crystal & space group & theory & result \\
\hline
ScZr3C3O & Amm2 & r²SCAN & incompressibility 214 GPa \\
L12 Mn$_3$Sb & - & r²SCAN & volume 16.3 Å^3/atom \\
W$_{16}$Nb$_4$Ta$_{14}$CsS$_4$ & P4/mmm & r²SCAN & formation energy per atom -0.32 eV/atom \\
MgHg3Te4 & I-42m & r2SCAN+rVV10 & volume 34.4 Å^3/atom \\